When Cd substituting for In in monoclinic GaInSSe (space group P2/m, No. 10) (1 in every 8 substituted) is calculated with LDA (remark: doubtful: it includes the strain energy of another functional's geometry), the substitution energy E_sub is 0.88 eV. When a neutral Al-on-N antisite defect (site 1 of 2) in rhombohedral Al2Ti5N3 (space group R-3m, No. 166) (40-atom supercell, elemental reference states) is calculated with OFR2 (remark: doubtful: it includes the strain energy of another functional's geometry), the formation enthalpy is 8.86 eV. When the (11-20) surface plane of rhombohedral Zn4KP3 (space group R-3m, No. 166) (4.0 Å thick layer) is calculated with HSE, the computed electronic band gap is 2.38 eV. When the (100) surface of RuRh2Pt (space group I4/mmm) (9.5 Å film) is calculated with LDA, the computed electronic band gap is 0.00 eV. We ran GGA-PBEsol on V substituting for U in K2UO4 (space group I4/mmm) (20% V) and found that its net spin magnetization integrated over the cell is 1 μ_B and its largest local magnetic moment (spin contribution) is 0.097 μ_B. When hexagonal ScRbTe2 (space group P63/mmc, No. 194) is calculated with r²SCAN, the a is 4.328 Å and the c is 16.91 Å. When a (0001) film of Cr3N2 (about 7 Å thick, with O for the outermost N) is calculated with HSE, the computed electronic band gap is 0.00 eV. When the (10-10) surface plane of rhombohedral PtMnF6 (space group R-3, No. 148) (6.0 Å thick layer) is calculated with r²SCAN (remark: not the ground state), the nearest-neighbor distance averaged over all atoms is 1.905 Å, the film thickness t from the outermost nuclear positions is 6.800 Å and the smallest interatomic separation is 1.723 Å. When S substituting for F in rhombohedral MoRaF6 (space group R-3m, No. 166) (1 in every 18 substituted) is calculated with r²SCAN0 (remark: doubtful: the cells may differ in a second way, such as a distortion that only some of them made, so their differences needn't come from the stated change), the computed max. energy gap near E_F is 3.300 eV and the computed HOMO-LUMO energy gap ΔE_HL is 3.300 eV. We ran r²SCAN on Ta substituting for Nb (3-fold site) in hexagonal perovskite Nb4Ba5O15 (1 in every 4 substituted) and found that its substitution energy E_sub is -0.40 eV. When the (110) surface plane of cubic PtSnGe (space group F-43m, No. 216) (6.6 Å thick layer) is calculated with PET-MAD-S 1.6 (machine-learned potential), the E_surf is 0.82 J m⁻². We ran GGA-PBEsol on a (100)-oriented film of Al6Ni3PtCo2 (~12 Å slab cut parallel to {102} of the tetragonal parent structure, with Cu occupying the outermost Co sites) and found that its nearest-neighbor distance averaged over all atoms is 2.463 Å, its thickness between the outermost atoms is 10.64 Å and its substituent–host nearest-neighbor distance in the film is 2.557 Å. When the (11-20) surface plane of NiAs-type cobalt monoantimonide (space group P63/mmc, No. 194) (9.6 Å thick layer) is calculated with r²SCAN, the DOS within ~0.4 eV of E_F is 1.009 states/eV per atom. We ran PET-OMAD-S (machine-learned potential) on rhombohedral ScLuC3N6 (space group R3, No. 146) and found that its modulus of rigidity (Hill average) is 32.39 GPa, its isotropic Young's modulus in the Voigt–Reuss–Hill (VRH) scheme is 86.25 GPa, its maximum zone-centre phonon frequency ω_max of the modelled cell is 2057 cm^-1, its mixing enthalpy with respect to R32 Lu2C3N6 and R32 Sc2C3N6 is 4.330 meV/atom, its Hill-averaged Poisson ratio is 0.332 and its longitudinal sound speed in the polycrystalline material is 5.949 km s⁻¹. We ran r²SCAN on a neutral Nb-on-Rh antisite defect in orthorhombic Au2RhNb2 (space group Immm, No. 71) (35-atom supercell, elemental reference states) and found that its formation enthalpy is 1.92 eV. When tetragonal NiCoZr2Ge2 (space group P-4m2, No. 115) is calculated with GGA-PBEsol, the mass density is 8.046 g/cm^3, the nearest-neighbor distance averaged over all atoms is 2.527 Å, the mean bond length at the Co site for 12-fold coordination is 2.639 Å and the mean bond length at the Ni site for 12-fold coordination is 2.639 Å. We ran GGA-PBEsol on the (10-10) surface plane of hexagonal In3Au2PtY3 (space group P-62m, No. 189) (19.9 Å thick layer) and found that its E_surf is 1.49 J m⁻². We ran GGA-PBEsol on the (001) surface plane of monoclinic Cu4Pt2La3 (space group C2/m, No. 12) (8.0 Å thick layer) and found that its E_surf is 1.06 J m⁻². We ran HSE06+D3 on a freestanding sheet of monoclinic AgNCO (space group P21/m, No. 11) (1 monolayer) and found that its VBM depth below vacuum is 7.97 eV. We ran r²SCAN on cubic Mn16Ni15Hf (space group Fm-3m, No. 225) and found that its DOS within ~0.4 eV of E_F is 0.477 states/eV per atom, its spin polarization P close to the Fermi level is -30.31 % and its largest local magnetic moment (spin contribution) is 3.840 μ_B. We ran r²SCAN+D4 on a freestanding sheet of rhombohedral Bi2Se2Te (space group R3m, No. 160) (2 layers thick) (remark: doubtful) and found that its electron affinity (EA) is 4.44 eV. When Se substituting for Te (site 1 of 2) in monoclinic PtY6Te3S2 (space group C2/m, No. 12) (1 in every 12 substituted) is calculated with HSE, the DOS within ~0.4 eV of E_F is 0.327 states/eV per atom. When a neutral Cu-on-Ga antisite (5-fold site) in La2Cu4Ga3Sn (space group P-4m2) (30-atom cell) is calculated with r²SCAN, the average outward breathing displacement of the defect's nearest neighbours is 0.061 Å and the displacement d_max of the most displaced host atom is 0.135 Å. We ran r²SCAN on monoclinic Al8N4AsP3 (space group Cm, No. 8) (remark: doubtful) and found that its harmonic mean of the directional hole effective masses is 0.368 m_0. When P substituting for O (site 4 of 4) in orthorhombic ZnK2Si2O6 (space group C2221, No. 20) (1 in every 24 substituted) is calculated with GGA-PBEsol, the net spin magnetization integrated over the cell is 1 μ_B and the largest local magnetic moment (spin contribution) is 0.390 μ_B. We ran r²SCAN on a neutral Cu-on-Rh antisite defect in cubic CuRhIrSi (space group F-43m, No. 216) (32-atom supercell) and found that its average outward breathing displacement of the defect's nearest neighbours is -0.009 Å and its displacement d_max of the most displaced host atom is 0.059 Å. We ran LDA on a (100) film of SrScIn (about 7 Å thick (on the ordered crystal's own axes), with Sn for the outermost In) and found that its electron work function is 3.38 eV. When Ag3ZnIn3 (space group P63/mmc) is calculated with PET-OMAD-S (machine-learned potential) (remark: without LO-TO splitting), the highest optical phonon frequency at Γ is 182 cm^-1. We ran r²SCAN on monoclinic SnAg2SbTe4 (space group P2/m, No. 10) and found that its a is 7.410 Å, its cell parameter along the b axis is 4.307 Å and its c is 7.472 Å. When orthorhombic Pd4BaB (space group Pnma, No. 62) is calculated with r²SCAN, the enthalpy of formation is -0.53 eV atom⁻¹. When the (010) surface plane of monoclinic SnIn2Br2I2 (space group C2/m, No. 12) (10.8 Å thick layer) is calculated with GGA-PBEsol, the E_surf is 0.22 J m⁻². When alpha-Zn3BPO7 is calculated with r²SCAN, the m_e* is 0.44 m_0.